crystal, symmetry, system, theory, magnetic moment per atom [μ_B/atom]
cubic NbMnRuIr(1 1 0) slab, F-43m, t_film = 8.7 Å, DFT-LDA, 0.96
Tl2MnBr2Cl4, I4/mmm, -, vdW-DF-cx, 0.33